| Crystal | Space group | System | Theory | Remark | Result |
|---|---|---|---|---|---|
| Cu2 Pd1 Sn1 | P2<sub>1</sub>/m, no. 11 | (001)-plane biaxial strain: +1% | LDA | - | density of states within about 0.2 eV of the Fermi level 0.358 states/eV per atom |
| F1 H2 Tl1 | P4/mmm, no. 123 | keeping the InH<sub>2</sub>F lattice | SCAN | - | density of states within about 0.2 eV of the Fermi level 0.080 states/eV per atom |
| AuAgPb3 | C2 | -4.5% uniaxial strain along [001] | LDA | - | density of states within about 0.2 eV of the Fermi level 0.411 states/eV per atom |
| Mo1 N1 Ti1 | Imma, no. 74 | - | LAK | - | density of states within about 0.2 eV of the Fermi level 0.558 states/eV per atom |
| Ge1 Mg1 Sb2 Zn1 | P-6m2, no. 187 | - | TPSS | - | density of states within about 0.2 eV of the Fermi level 0.372 states/eV per atom |
| eta-Cu<sub>2</sub>In | - | at 6 GPa | MS2 | - | density of states within about 0.2 eV of the Fermi level 0.170 states/eV per atom |
| Mo1 Te4 Zr1 | P-6m2, no. 187 | (0001)-plane biaxial strain: +3% | rev-vdW-DF2 | doubtful | density of states within about 0.2 eV of the Fermi level 0.281 states/eV per atom |
| Nb1 Ru4 Ta2 W1 | P4mm, no. 99 | at 8 GPa | r²SCAN | - | density of states within about 0.2 eV of the Fermi level 0.840 states/eV per atom |
| Al2 As1 N1 | Cm, no. 8 | (010)-plane biaxial strain: +1% | revTPSS | - | density of states within about 0.2 eV of the Fermi level 0.051 states/eV per atom |
| HgGaSeTe | P-6m2 | - | AM05 | - | density of states within about 0.2 eV of the Fermi level 0.294 states/eV per atom |
| ε-W<sub>2</sub>C | - | (10-10)-plane biaxial strain: -1.2% | r²SCAN | - | density of states within about 0.2 eV of the Fermi level 0.538 states/eV per atom; energy relative to the unstrained cell 7.095 meV/atom; mean in-plane stress, positive in tension -7.546 GPa |
| Ge1 Pd5 Pt1 Si2 | Amm2, no. 38 | - | r²SCAN | - | density of states within about 0.2 eV of the Fermi level 0.190 states/eV per atom |
| HfTi3Si2Ge2 | Pm | - | r²SCAN | - | density of states within about 0.2 eV of the Fermi level 0.281 states/eV per atom |
| Ti | Im-3m | - | rSCAN | - | density of states within about 0.2 eV of the Fermi level 2.202 states/eV per atom; mean Fermi velocity 3.049 10⁵ m/s |
| hcp Li | P6<sub>3</sub>/mmc, no. 194 | uniaxial strain ∥ [11-20]: +2% | r2SCAN+rVV10 | - | density of states within about 0.2 eV of the Fermi level 0.456 states/eV per atom; mean Fermi velocity 8.420 10⁵ m/s; energy relative to the unstrained cell 0.243 meV/atom; uniaxial stress, positive in tension 0.109 GPa |
| rock salt TaC | Fm-3m, no. 225 | - | PBEsol | - | density of states within about 0.2 eV of the Fermi level 0.313 states/eV per atom; mean Fermi velocity 9.604 10⁵ m/s |